indiffusion of atomic oxygen at the aluminum/nickel-terminated NiAl(110) surface, most weakly bound O adatom at a coverage of 5.7 atoms/nm² (4 per cell), the rest remaining adsorbed, from its most stable surface site to its most stable subsurface site within 2.15 Å of the surface | rev-vdW-DF2 (remark: not checked against measurements; metastable, as a structure with another adatom moved lies lower; the saddle leads to a state with another adatom moved) | prefactor of the rate constant at 300 °C 6.6e+12 s⁻¹
inward transport of atomic oxygen at the silicon-terminated (112) facet of WSi$_{2}$ in its tetragonal form, weakest-bound of 4 O adatoms per supercell (4.8 atoms/nm²), from its preferred subsurface site in the top 2.15 Å to its preferred site 2.15 to 4.3 Å below the surface, others still adsorbed | rev-vdW-DF2 (remark: not checked against measurements; a lower route may have been missed) | prefactor of the rate constant at 300 °C 6.7e+12 s⁻¹
fluorine in-diffusion at Ir(111), 1.7 F atoms/nm², from its most stable site on the surface to that 2.15 to 4.3 Å deep | rev-vdW-DF2 (remark: not checked against measurements; the saddle leads to a state with a displaced host atom) | prefactor of the rate constant at 300 °C 9.3e+11 s⁻¹
inward diffusive transport of fluorine at the aluminum termination of θ-CuAl$_{2}$(001), most weakly bound F adatom at a coverage of 9.6 atoms/nm² (7 per cell), the rest remaining adsorbed, from its most stable surface site to its most stable subsurface site within 2.15 Å of the surface | rev-vdW-DF2 (remark: not checked against measurements; the layer reconstructs the surface, and other reconstructions may be lower; a whole plane shifted sideways, so it may depend on the slab's size; the saddle leads to a state with a displaced host atom) | prefactor of the rate constant at 300 °C 5.2e+12 s⁻¹